F on O's site next to Sc on Hf's site in monoclinic HfO2 (P21/c) (charge +1, spin 1/2, on the O site with 3 Hf at a mean 2.08 Å, about C1 symmetry, nucleus: Sc with 6 O at 2.09 to 2.21 Å and 1 F at 2.19 Å, part of the defect, 2.16 Å from the atom with the most spin) was studied in DD-PBE0 on HSE06 geometries, where its Voronoi spin population of the atom equals -0.006 electrons.
Cl substituting for C paired with vanadium substituting for Si in 4H-carborundum (4H polytype, charge +2, spin 1, on the quasi-cubic site of C and the quasi-cubic site of Si, about C3v symmetry, nucleus: Si with 4 C at 1.85 to 1.93 Å, 2.68 Å from the atom with the most spin, mean of 3 alike) was studied in r2SCAN on HSE06 geometries, where its Voronoi spin population of the atom equals 0.019 electrons.
Within PBEsol on HSE06 geometries, C on Si's site next to Te on Si's site in diamond cubic Si (Fd-3m) (charge +1, spin 1/2, about C3v symmetry, nucleus: Si with 4 Si at 2.36 Å, 9.24 Å from the atom with the most spin, mean of 3 alike) (remark: sensitive to the k-mesh) is found to have a Voronoi spin population of the atom of 0.004 electrons.
Sr substituting for Hf (Sr_Hf) in hafnium zirconate (HfZrO4) (Pc, #7) (polar orthorhombic phase, Hf and Zr in alternate (001) planes, charge -1, spin 1/2, about C1 symmetry, nucleus: Hf with 7 O at 2.03 to 2.26 Å, 2.08 Å from the atom with the most spin) was studied in DD-PBE0 on HSE06 geometries (remark: this charge is never the stable one), where its Voronoi spin population of the atom equals -0.013 electrons.
Within r2SCAN on HSE06 geometries, B substituting for Si paired with interstitial Li (B_Si–Li_i) in low quartz (silicon(IV) oxide) (charge +1, spin 1/2, about C1 symmetry, nucleus: Si with 4 O at 1.60 to 1.63 Å, 3.45 Å from the atom with the most spin) is found to have a Voronoi spin population of the atom of 0.000 electrons.
An As-on-Ga antisite paired with a Ga-on-As antisite (As_Ga–Ga_As) in gallium monoarsenide (GaAs) (charge -1, spin 1/2, about C3v symmetry, nucleus: As with 4 Ga at 2.45 to 2.46 Å, 3.93 Å from the atom with the most spin, mean of 6 alike) was studied in r2SCAN on HSE06 geometries (remark: this charge is never the stable one), where its Voronoi spin population of the atom equals 0.015 electrons.
Within HSE06, Tc substituting for In (Tc_In) in cubic diindium trioxide (charge +3, spin 1/2, on the In site with 6 O at a mean 2.19 Å, about C2 symmetry, nucleus: In with 5 O at 2.08 to 2.20 Å, 3.48 Å from the atom with the most spin, mean of 2 alike) is found to have a Voronoi spin population of the atom of 0.001 electrons, a net s-electron spin within the atom's projector augmented-wave sphere of 0.001 electrons and a PAW-sphere p spin population of the atom of 0.001 electrons.
Within DD-PBE0 on HSE06 geometries, Hf substituting for Al paired with La substituting for Al (Hf_Al–La_Al) in alpha-aluminum(III) oxide (charge +2, spin 1/2, about C1 symmetry, nucleus: Hf with 6 O at 1.99 to 2.08 Å, part of the defect, 5.39 Å from the atom with the most spin) is found to have a Voronoi spin population of the atom of 0.000 electrons.